- Ga2V3, slab model of the (100) surface, approximately 10 Å thick: GGA-PBEsol density of states N(E) averaged over approximately EF ± 0.2 eV 0.932 states/eV per atom